First-principles data

hybrid DFT (HSE06) run on Ca3Ru4Ge4 in I-43m, neutral germanium-on-calcium antisite defect, 44 atoms per supercell finished: mean density of states in a window of roughly ±0.4 eV centred on E_F = 0.380 states/eV per atom
DFT-PBEsol run on Ti2Ru3BiSb in Cm finished: average volume per atom = 17 A^3/atom
rVV10 run on ZrSeTe in P21/m, isolated sheet, number of layers: 1 finished: calculated E_gap = 0.0 eV
PBEsol+DMFT run on HfFePd6 in P63/mmc, neutral missing hafnium atom, 32 atoms per supercell finished: largest paramagnetic-state d-shell local moment at long times = 3.049 μ_B, maximum instantaneous local moment of a d shell = 3.154 μ_B
DFT-PBEsol run on Y3Fe4B4C3 in I4/mmm finished: unit-cell parameter a = 3.465 angstrom, c lattice constant = 26.64 angstrom
PET-MAD-S 1.6 (machine-learned potential) run on BaTa2Se5S in Cm (remark: doubtful: the cell and its end members may not have kept one structure) finished: alloy formation enthalpy from the C2/m parent compounds BaTa2S6 and BaTa2Se6 = 9.041 meV per atom
DFT (r2SCAN) run on MnB2 in P6/mmm, neutral manganese-on-boron antisite defect, 24 atoms per supercell finished: mean density of states in a window of roughly ±0.4 eV centred on E_F = 0.291 states/eV per atom, spin polarization ratio near the Fermi energy = -2.16 %, total magnetic moment per cell = 4.082 μ_B, largest local spin magnetic moment μ_spin = 2.656 μ_B
DFT-PBEsol run on Mn2CoO6, iron substitutional on manganese in a sheet, 25% Fe doping (remark: not the ground state; doubtful: the cells may be in different spin or electronic states, so their differences needn't come from the stated change) finished: electron work function = 7.4 eV
DFT (r2SCAN) run on YAu3Ga2 in C2/m, (100) surface, 15.2 Å film finished: avg. NN distance r_NN = 2.653 angstrom, film thickness measured between the outermost atomic centers = 14.38 angstrom, min. internuclear distance = 2.523 angstrom
DFT (r2SCAN) run on HgZnTe2 in P63mc, gallium substitutional on zinc, site fraction 1/8 finished: substitution energy E_sub = 1.0 eV
DFT-PBEsol run on Mn2FeNiGe2 in Amm2 finished: average volume per atom = 12 A^3/atom
PET-OMat-S (machine-learned potential) run on Pb2CdSeTe2 in C2/m, neutral missing lead atom (next to 1 Se and 5 Te), 36-atom simulation cell, with respect to the elemental phases finished: defect formation enthalpy ΔH_f = 1.5 eV
DFT (LDA) run on InAl5P3As3 in P3m1 finished: mean density of states in a window of roughly ±0.4 eV centred on E_F = 0.249 states/eV per atom
DFT (r2SCAN) run on Sc2ZrZn(110) in P4/mmm, 4.5 Å thick film finished: electron work function = 3.5 eV
DFT-PBEsol run on Ge2STe(010) in P21/m, 10.0 Å thick film finished: electron affinity (EA) = 4.3 eV
PBEsol+D3 run on InAl4As3Sb2(010) in Imm2, 8.4 Å thick film (remark: doubtful: it includes the strain energy of another functional's geometry) finished: surface formation energy = 0.8 J m⁻²